First-principles data

- hexagonal Hf1 Sr1 Zn4 in #191: r²SCAN g(E_F) 0.37 per eV per atom
- tetragonal Bi1 Li1 S1 Th1 in #129: r²SCAN cell volume per atom 25.0 Å³/atom
- hexagonal Fe1 Hf2 Zr6 in #189: r²SCAN cell volume per atom 21.8 Å³/atom
- Rh5SnAs in P4/mmm: r²SCAN cell volume per atom 15.3 Å³/atom
- rhombohedral Pd2 S3 Tl1 in #166: HSE06 theoretical VBM–CBM gap 1.50 eV
- Pd3Bi2 in Ibam: r²SCAN CIE L* 81, CIELAB a* (+ red, − green) 2, colour coordinate b* 1, CIELAB chroma 2
- monoclinic Cr3 F12 Na1 Tl2 in #12: r2SCAN+U thallium 6s occupation number per atom 1.9, normalized first moment of the occupied Tl 6s projected density of states about the VBM -2.19 eV, thallium 6p occupation number per atom 0.4, normalized first moment of the occupied Tl 6p projected density of states about the VBM -3.02 eV, chromium 3d occupation number per atom 3.9, normalized first moment of the occupied Cr 3d projected density of states about the VBM -2.21 eV
- tetragonal Ge1 N1 Ni1 Sr1 in #129: r²SCAN nickel 3d occupation number per atom 8.9, centroid of the occupied Ni 3d PDOS (E_F = 0) -2.14 eV, germanium 4s occupation number per atom 1.4, centroid of the occupied Ge 4s PDOS (E_F = 0) -9.01 eV, germanium 4p occupation number per atom 2.6, centroid of the occupied Ge 4p PDOS (E_F = 0) -3.70 eV
- PtSn3S8 in R-3m: r2SCAN+rVV10 platinum 5d occupation number per atom 8.2, normalized first moment of the occupied Pt 5d projected density of states about the VBM -3.99 eV, tin 5s occupation number per atom 1.2, normalized first moment of the occupied Sn 5s projected density of states about the VBM -7.75 eV, tin 5p occupation number per atom 2.0, sulfur 3p occupation number per atom 4.5
- triclinic C8H9NO2S in #2: r2SCAN+rVV10 shifted to the HSE06 gap zero-frequency electronic refractive index 1.80, high-frequency dielectric constant ε_∞ 3.23, index of refraction at 589 nm 1.84, static electronic birefringence 0.354, refractive-index anisotropy at 589 nm 0.407, V-number 23
- orthorhombic S1 Sc1 Y1 in #59: r²SCAN E_f -1.40 eV atom⁻¹
- tetragonal La2 Si2 Y1 in #127: r²SCAN ⟨q_Bader⟩(La) 1.28 e, ⟨q_Bader⟩(Y) 1.21 e, ⟨q_Bader⟩(Si) -1.88 e